unsupported (100) nanosheet comprising 6 cationic layers of orthorhombic Pca21-HfO2, Be-doped in the second cation plane, 1 Hf replaced and 1 O removed per 1×2 cell of 51 Å², no adsorbates, polar axis c / PBEsol on r2SCAN+rVV10 geometries (remark: the same calculation in r2SCAN+rVV10 missed its lab check; the doped film is only metastable with the dopants in the middle; includes a rearrangement of a face with the dopants in the middle) / Be segregation energy relative to the film center, negative when favorable -0.731 eV per Be
unsupported (100) nanosheet comprising 6 cationic layers of orthorhombic Pca21-Hf0.5Zr0.5O2, polar axis c, Hf and Zr in alternating planes, 1×2 cell, bare, doped with 1 Be for Hf and 1 O vacancy per 51 Å² cell, dopants in the second cation layer at the face with the lower vacuum level before doping / r2SCAN+rVV10 (remark: this method missed its lab check; the doped film is only metastable; the doped film is only metastable with the dopants in the middle; includes a rearrangement of a face with the dopants in the middle) / Be segregation energy relative to the film center, negative when favorable -1.791 eV per Be